formula; symmetry; system; method; result
FeSn2; Fddd; spins alternating (010) planes; DFT-PBEsol; "ρ 8.956 g/cc; mean distance to the closest neighbouring atom 2.656 Å"
Mn2Sn; No. 189; -; DFT-PBEsol; "ρ 8.032 g/cc; mean distance to the closest neighbouring atom 2.654 Å; lattice parameter along the a axis 7.343 Å; c lattice constant 3.036 Å; average distance from the Sn site to its 9 nearest neighbors 2.700 Å"
Ti4VSn3; No. 139; -; DFT (r2SCAN); "ρ 6.827 g/cc; mean distance to the closest neighbouring atom 2.894 Å; lattice parameter along the a axis 4.215 Å; c lattice constant 16.39 Å; mean radius of the first coordination shell around the tin site 3.095 Å"
Eu3TiPt4; No. 123; -; DFT-PBEsol; "ρ 13.31 g/cc; mean distance to the closest neighbouring atom 2.901 Å; lattice parameter along the a axis 3.333 Å; c lattice constant 14.42 Å; average distance from the Ti site to its 8 nearest neighbors 2.724 Å"